DFT results

| formula | symmetry | case | theory | result |
|---|---|---|---|---|
| WReO6 | P4/mmm | - | revTPSS | density of states within about 0.2 eV of the Fermi level 0.169 states/eV per atom |
| Sn2TaHfS8 | - | 2D form | DFT (LDA) | density of states within about 0.2 eV of the Fermi level 0.140 states/eV per atom |
| CoIr2Ru3 | P-3m1 | under uniaxial strain of -0.75% in the [0001] direction | DFT-PBE | density of states within about 0.2 eV of the Fermi level 1.062 states/eV per atom; spin polarisation near the Fermi level -7.40 %; largest spin moment on one atom 1.244 μB |
| NbW2CN2 | Cm | +1.5% biaxial strain in the (001) plane | WC | density of states within about 0.2 eV of the Fermi level 0.303 states/eV per atom |